Calculated properties

According to DFT-PBEsol, BaMnAs2O8 (C2/m) has a total magnetic moment per atom of 0.2 Bohr magnetons per atom. According to r2SCAN+rVV10, Pt₃Pd₃V₂ (Fmmm) has a total magnetic moment per atom of 0.3 Bohr magnetons per atom.